Q: What does DFT-PBE give for the (11-20) facet of AuGaAl in R-3m (8.5 Å film) (remark: doubtful: it includes the strain energy of another functional's geometry)?
A: The surface energy σ is 0.87 J/m^2.

Task: estimate the DFT-r2SCAN result for V_Al[0] (next to 12 Al) in TiAl3 in C2/m (24-atom cell).
Answer: average outward breathing displacement of the defect's nearest neighbours -0.021 Å and maximum host-atom displacement 0.104 Å

In experiments on LiNbO3 (trigonal, R3c), the band gap is 4.0 eV.
Task: estimate the PBE0 result for ilmenite LiNbO3.
Answer: calculated electronic band gap 6.13 eV

Q: What does MACE-MPA-0 (machine-learned potential) give for the (100) surface of NiFe in P4/nmm (7.5 Å film)?
A: The surface energy σ is 2.60 J/m^2.

Experimentally, Ag2S (P21/c) has an electron affinity of 3.66 eV.
Q: What does DFT-PBEsol give for the (010) facet of Ag2S in Cmcm (3.5 Å film)?
A: The CBM depth below vacuum is 3.68 eV.

Task: estimate the r2SCAN+rVV10 result for LiFeAs in P4/nmm (remark: doubtful).
Answer: near-Fermi-level density of states (DOS, window half-width ≈ 0.2 eV) 0.618 states/eV per atom

Task: estimate the DFT-PBE result for Si_i[0] in Co2Ni3Si10 in C2/m (45-atom cell).
Answer: near-Fermi-level density of states (DOS, window half-width ≈ 0.4 eV) 0.234 states/eV per atom

Task: estimate the DFT-PBEsol result for Fe6Sn3SiGe2 in P3m1.
Answer: calculated electronic band gap 0.00 eV

Q: What does DFT-PBEsol give for the (010) facet of Ti2CrN3 in Immm (8.4 Å film)?
A: The net magnetic moment μ is 0.39 μB/atom.

Q: What does PBE0@PBE give for the (11-20) surface of AlHfN2F in P-6m2 (6.6 Å film)?
A: The calculated lowest direct bandgap is 1.929 eV.

Q: What does DFT-PBEsol give for the (010) facet of W2MoGeSi5 in Cm (6.8 Å film)?
A: The average nearest-neighbour interatomic distance is 2.542 Å, the slab thickness between the outermost nuclei is 4.963 Å and the shortest interatomic distance is 2.494 Å.

Q: What does DFT-HSE06 give for Na substituting for Ba in Ba2H3NO6 in P-62m (1 in 4) (remark: doubtful: a reported test of magnetic order or of stability may not show what is said of it)?
A: The calculated largest eigenvalue gap in the neighborhood of the Fermi level is 3.851 eV.

Q: What does DFT-PBEsol give for the (010) facet of In6As5Sb in Cm (13.1 Å film)?
A: The average nearest-neighbour interatomic distance is 2.636 Å, the slab thickness between the outermost nuclei is 11.50 Å and the shortest interatomic distance is 2.610 Å.

Task: estimate the DFT-PBE result for O_i[0] in ScNbO4 in P2_1 (24-atom cell).
Answer: maximum host-atom displacement 0.393 Å

Task: estimate the HSEsol result for a (100) film of ZnO (about 11 Å thick).
Answer: CBM depth below vacuum 4.16 eV

Q: What does DFT (LDA) give for Sn_Al (site 7 of 8) in Al8Se5S3 in Pm (1 in 16) (remark: doubtful: it includes the strain energy of another functional's geometry)?
A: The energy of substitution is 1.60 eV.

Task: estimate the DFT-HSE06 result for Pb3Sn2SSe4 in R3m.
Answer: calculated electronic band gap 0.40 eV

Experiment gives InGaO3 (C2/m) a band gap of 3.3 eV (β-Ga2O3 type, approximate).
Q: What does r2SCANh give for monoclinic InGaO3 in C2/m?
A: The calculated electronic band gap is 3.22 eV.

Q: What does PBEsol+D3(BJ) give for SnSi2CGe2 in P3m1 (remark: doubtful: it includes the strain energy of another functional's geometry)?
A: The formation energy is 0.26 eV atom⁻¹.

Q: What does LAK give for RuSn2 in I4/mcm?
A: The near-Fermi-level density of states (DOS, window half-width ≈ 0.4 eV) is 0.564 states/eV per atom.

Task: estimate the DFT-PBE result for a neutral Li vacancy in LiCo2O4 in P2/m (28-atom cell).
Answer: average outward breathing displacement of the defect's nearest neighbours 0.042 Å and maximum host-atom displacement 0.247 Å

Task: estimate the DFT-PBE result for the (10-10) facet of NbTa2O6 in P-3m1 (6.3 Å film).
Answer: near-Fermi-level density of states (DOS, window half-width ≈ 0.2 eV) 0.417 states/eV per atom

Task: estimate the HSE03 result for a (110) surface slab of CuZnO2 (about 8 Å thick ({110} on the underlying tetragonal axes), with Ge for the outermost Cu).
Answer: net magnetic moment μ 0.12 μB/atom

Q: What does DFT-PBEsol give for the (111) facet of RhAl3 in Pm-3m (11.1 Å film)?
A: The average nearest-neighbour interatomic distance is 2.625 Å, the slab thickness between the outermost nuclei is 9.120 Å and the shortest interatomic distance is 2.581 Å.